ordered Sn$_{0.875}$Si$_{0.125}$C [P3m1] (using the Ge$_{7}$SiC$_{8}$ cell parameters) was studied in optB88-vdW, where its DOS within ~0.4 eV of E$_{F}$ equals 0.168 states/eV per atom.
RuMo$_{3}$Si$_{8}$ [Cmmm] ([010] axis strained by +2%, remaining dimensions unchanged) was studied in DFT (PBEsol), where its DOS within ~0.4 eV of E$_{F}$ equals 0.368 states/eV per atom, its total energy per atom referenced to zero strain equals 7.607 meV atom⁻¹ and its tension-positive uniaxial stress equals 8.166 GPa.
Within DFT (PBEsol), VW [Cmmm] is found to have a DOS within ~0.4 eV of E$_{F}$ of 0.843 states/eV per atom.
ordered NiP$_{0.5}$As$_{0.5}$ [Amm2] (Amm2 chemical order, 50% hetero-pairs) was studied in DFT (PBE), where its DOS within ~0.4 eV of E$_{F}$ equals 0.530 states/eV per atom.
Au$_{2}$AgSn$_{3}$ [P$\bar{3}$m1] was studied in r²SCAN+SOC, where its DOS within ~0.4 eV of E$_{F}$ equals 0.330 states/eV per atom.
ordered ScTe$_{0.5}$Se$_{0.5}$ [P3m1] (biaxial ε$_{∥}$ = +1.6%, (0001) plane) was studied in PBE+D3(BJ) (remark: doubtful: the average over energy may be far from the value at the Fermi level itself, and can even change the other way), where its DOS within ~0.4 eV of E$_{F}$ equals 0.598 states/eV per atom.
Ti$_{3}$MoS$_{2}$Se$_{6}$ [P3m1] was studied in rev-vdW-DF2, where its DOS within ~0.4 eV of E$_{F}$ equals 0.337 states/eV per atom.
Within PBE+D3(BJ), W3TiS6Se2 [P3m1] is found to have a DOS within ~0.4 eV of E$_{F}$ of 0.169 states/eV per atom.
Within DFT (PBE), Mg$_{5}$Co$_{9}$P$_{7}$ [P$\bar{6}$] ([0001] axis strained by +2%, remaining dimensions unchanged) is found to have a DOS within ~0.4 eV of E$_{F}$ of 0.698 states/eV per atom, a total energy per atom referenced to zero strain of 3.592 meV atom⁻¹ and a tension-positive uniaxial stress of 3.982 GPa.
Within DFT (PBE), Co2Al13Cd [Amm2] (+0.5% biaxial strain in the (001) plane) is found to have a DOS within ~0.4 eV of E$_{F}$ of 0.436 states/eV per atom, a total energy per atom referenced to zero strain of 0.421 meV atom⁻¹ and an average of the two in-plane principal stresses (tension taken as positive) of 0.709 GPa.
TaNb2WO8 [P-1] was studied in DFT (r2SCAN), where its DOS within ~0.4 eV of E$_{F}$ equals 0.423 states/eV per atom.
Within WC, Pd$_{8}$Pb$_{3}$Si [P$\bar{6}$m2] is found to have a DOS within ~0.4 eV of E$_{F}$ of 0.485 states/eV per atom.